Simulation summary

Formula  Symmetry  System  Method  Remark  Result
Hf2Pt2S3Se5  -  substitutional As impurity at the S site (site 1 of 3) in a sheet, substitution level 1/9  r2SCAN  -  a-axis length 7.378 angstrom; unit-cell parameter b 12.28 angstrom; thickness t measured between outermost atomic centres 3.202 angstrom; avg. dopant–NN distance (3 neighbors) 2.626 angstrom; relative variation of the area per atom 0.621 %
Ge8S3Se4Te  Pm  neutral S vacancy (site 2 of 3), 32-atom cell  r2SCAN+rVV10  -  mean outward relaxation of the nearest neighbours around the defect -0.106 angstrom; maximum host-atom displacement Δr_max 0.922 angstrom
Hf2InN  R3m  (11-20) surface plane, 8.0 Å thick  r2SCAN+SOC  doubtful: it includes the strain energy of another functional's geometry  E_surf 1.85 J m⁻²
MgIn2Se4  Fd-3m  neutral interstitial Mg, 28-atom host supercell  r2SCAN  -  calculated width of the largest electronic gap close to EF 0.737 eV; calculated energy of the lowest unoccupied state relative to the highest occupied state 0.000 eV
beta-BiF3  -  -  r2SCAN+D4  doubtful: it relaxed to a cell whose proportions differ from the given one's by over 8%  calculated electronic band gap 5.41 eV
Ti5TaN6  C2/m  -  PBEsol  -  lowest optical-branch frequency at the BZ center (negative for an imaginary mode) 146.0 1/cm
K2CdSbH  P21/m  (010) surface plane, 9.6 Å thick  mBEEF  -  electron affinity (EA) 1.99 eV
Mg2Y2Cu  Ibam  (100) surface plane, 6.4 Å thick  PBEsol  -  workfunction 2.89 eV
GaB4As5  Imm2  (100) surface plane, 6.9 Å thick  HISS  -  E_vac − E_VBM 5.93 eV
PtPdTe4  C2/m  (110) surface plane, 4.0 Å thick  HSE06  doubtful: it includes the strain energy of another functional's geometry  E_surf 0.46 J m⁻²
CoPdNi2  I-4m2  -  EAM (force field)  -  bulk modulus 160 GPa
W4PtCuAl10  I4/mmm  Fe substituting for Al (next to 8 Al and 4 W), 5% Fe  PBEsol  -  density of states within about 0.4 eV of the Fermi energy 0.459 states/eV per atom; DOS spin polarization near EF -6.71 %; net spin magnetization integrated over the cell 4.012 μ_B; largest local magnetic moment (spin contribution) 2.761 μ_B
CsTlZn2Sb2  P-3m1  (11-20) surface plane, 11.3 Å thick  vdW-DF3-opt1  doubtful: it includes the strain energy of another functional's geometry  E_surf 0.43 J m⁻²
Ag2AlBO4  I-4  (100) surface, 4.8 Å film  r2SCAN  -  avg. NN distance rNN 1.648 angstrom; slab thickness between the outermost nuclei 4.739 angstrom; min. internuclear distance 1.416 angstrom
ZrNiCuAl  P-6m2  (11-20) surface plane, 6.2 Å thick  HSE06  doubtful: it includes the strain energy of another functional's geometry  E_surf 2.01 J m⁻²
CaRhSb2  R3m  (11-20) surface plane, 6.4 Å thick  PET-OMat-S (machine-learned potential)  -  E_surf 0.63 J m⁻²